First-principles data

Q: What does MACE-MPA-0 (machine-learned potential) give for rhombohedral Al$_{5}$P$_{3}$AsSb (space group R3m)?
A: The single-crystal elastic constant C44 is 32.75 GPa, the ν$_{H}$ is 0.309, the Vickers hardness (empirical model) is 5.436 GPa, the polycrystalline P-wave velocity is 6.478 km/s, the polycrystalline transverse sound velocity is 3.406 km/s and the Debye temperature derived from elastic moduli is 400.4 K.